Computed values

formula  case  functional  remark  initial-state Ga 1s binding-energy shift (relative to its element's mean in the defect-free film) [eV]  initial-state Ga 1s binding-energy shift (relative to the same atom without the defect) [eV]
am-Ga2O3  Ga atom (with a share of the trapped electrons; neighbours O at 1.90, 1.96 and 1.97 Å; nearest metal Ga at 2.73 Å; 1.25 Å from the defect) at an O vacancy (charge 0; the missing O was bonded to 4 Ga; nearest metals Ga at 1.2 Å, Ga at 1.7 Å, Ga at 2.2 Å, Ga at 2.5 Å and Ga at 3.5 Å)  r2SCAN  not checked against measurements; a learned potential made the glass; with the core hole its sign may differ  0.00  -0.04
amorphous indium gallium zinc oxide with an atomic ratio of In:Ga:Zn = 1:4:1  Ga atom (neighbours O at 1.78, 1.86 and 1.89 Å; H at 1.53 Å; nearest metal Zn at 3.21 Å; 1.53 Å from the defect) at an O vacancy holding one H (charge -1; as H on metal; the missing O was bonded to 3 Ga; nearest metals Ga at 1.6 Å, Ga at 1.7 Å, Ga at 2.1 Å, Ga at 3.4 Å and Ga at 3.5 Å)  r2SCAN  not checked against measurements; a learned potential made the glass; metals trap two of the electrons, and in HSE06 such forms are almost never as stable as charge +1; without the cell's charged background, about 0.2 eV higher per unit of positive charge; with the core hole its sign may differ  -0.40  -0.40